Calculated properties

r2SCAN meta-GGA run on hafnium tungsten oxide (HfWO5) (I4mm) finished: atomic volume = 19 A^3/atom
DFT (PBE) run on β′-AgZn (Pm-3m), +1% uniaxial strain along [111], other dimensions held finished: mean nearest-neighbor separation = 2.760 Å, minimum distance from Ag to its nearest neighbors = 2.760 Å, longest Ag–neighbour distance in the first coordination sphere = 2.785 Å
PET-OMAD-S (machine-learned potential) run on delta-WN (P-6m2), -1.5% biaxial strain in the (0001) plane (remark: without LO-TO splitting) finished: top zone-centre optical mode = 477 cm^-1
LAK run on Ag2 Ba2 C1 Te1 (P-6m2) finished: hole eff. mass (directional harmonic avg.) = 0.137 m0
CHGNet 0.3.0+D3(BJ) (machine-learned potential) run on Cl2 F2 Ti1 (Cmmm), (010)-plane biaxial strain: +1%, cell clamped out of plane finished: strain energy = 1.690 meV/atom, avg. in-plane stress (+ = tension) = 1.128 GPa
DFT (PBEsol) run on Li16 O1 P8 Ta2 (R-3) finished: D_calc = 2.888 g cm⁻³, mean nearest-neighbor separation = 2.334 Å, lattice parameter along the a axis = 7.012 Å, cell length c = 29.85 Å, avg. NN distance at the P site (8 neighbors) = 2.528 Å
DFT (PBEsol) run on indium selenide (InSe), isolated sheet, both in-plane lattice constants changed by -1.5% finished: hole eff. mass (directional harmonic avg.) = 4.764 m0, strain energy = 3.515 meV/atom, average in-plane stress (tensile positive) = -1.128 N/m
HSE06@PBE run on Ge1 Pb1 S1 Se1 (Pmn21) finished: computed direct gap Eg,dir = 0.852 eV